{"compound": "monoclinic HfO2", "system": "silver interstitial defect", "method": "r2SCAN with HSE06 band edges", "remark": "a further charge may be stable; a lower state may be missing; the carriers may be the host's own", "highest stable charge [e]": 3, "lowest stable charge [e]": -1}
{"compound": "SiCl3OCH(CH3)2(ads) on Si-terminated TiSi2(111), C54 phase", "method": "detailed balance with unit sticking on optB88-vdW//rev-vdW-DF2", "remark": "the same calculation in rev-vdW-DF2 missed its lab check on binding energies", "log10 of the desorption rate constant in s⁻¹ (200 °C)": 10.2, "log10 of the desorption rate constant in s⁻¹ (300 °C)": 11.3, "log10 of the desorption rate constant in s⁻¹ (400 °C)": 12.2}
{"compound": "the aqueous cleavage of the Zr-N bond of Zr(OH)3-NH2 (a cluster model of the oxidised surface of a nitride of Zr) by OH⁻", "system": "3 further explicit waters, etchant at 1 mol/L, hydrolysis", "method": "ωB97M-V/SMD//B3LYP-D4", "remark": "this method missed its lab check; the metal has fewer neighbors than in many solids, so may react far more easily than its film; the metal may hold too few waters; ωB97M-V's barriers on metals are below measured ones", "Gibbs energy barrier at 25 °C (largest rise from the reactants or any minimum reached first) [kJ/mol]": 39.9, "log10 of the Eyring rate per bond in s⁻¹ (25 °C, 1 mol/L of etchant)": 5.8}
{"compound": "reaction MeCpH* → (MeCp)* + H* on Rh(111)", "system": "MeCpH: 1-methylcyclopentadiene", "method": "harmonic transition-state theory on r2SCAN+rVV10//rev-vdW-DF2", "remark": "the same calculation in rev-vdW-DF2 missed its lab check on barriers; the slab's lower magnetic state isn't used", "log10 of the forward rate constant in s⁻¹ (200 °C)": 11.1, "log10 of the forward rate constant in s⁻¹ (300 °C)": 11.5, "log10 of the forward rate constant in s⁻¹ (400 °C)": 11.7, "log10 of the backward rate constant in s⁻¹ (300 °C, per site at unit coverages)": 4.7, "log10 of the reaction probability per collision from the gas (300 °C)": 0.0}
{"compound": "amorphous In-Ga-O with In:Ga = 1:1", "system": "In atom (bonded to 5 O at 2.01 to 2.44 Å), defect-free, quenched sample 1", "method": "r2SCAN with semicore states", "remark": "such values missed their lab check, which had only other elements; a learned potential made the glass", "quadrupole coupling C_Q of ¹¹⁵In [MHz]": -189}
{"compound": "initially unpassivated copper (110) surface with iodine adsorbed to an areal density of 1.4 atoms/nm²", "system": "reaction HI(g) → I(surface) + 1/2 H2(g), 0.72 nm² cell", "method": "r2SCAN+rVV10", "remark": "this method missed its lab check", "mean reaction energy (from zero up to this coverage) [eV]": -2.22}
{"compound": "Ti", "space_group": "P63/mmc", "method": "r2SCAN", "lattice constant a [Å]": 2.936, "lattice constant c [Å]": 4.639}
{"compound": "Ru solute at the Σ5(210)[001] STGB in fcc Ir", "system": "one solute atom per 0.83 nm²", "method": "r2SCAN", "remark": "this method missed its lab check", "segregation energy from a substitutional site in bulk Ir (negative if bound) (most stable site) [eV]": -0.01}